| compound | symmetry | functional | imaginary part of the film's refractive index at 248 nm | n_film(248 nm) |
|---|---|---|---|---|
| rhombohedral platinum dioxide | R-3m | r2SCAN+D4 with the gap of HSE06, with independent particles | 1.23 | 2.82 |